First-principles data

crystal; symmetry; system; functional; frequency below which phonons contribute 50% of κL [cm-1]; frequency below which phonons contribute 90% of κL [cm-1]
AlB2-type VB2; #191; evaluated at temperature T = 300 K; r²SCAN; 151; 270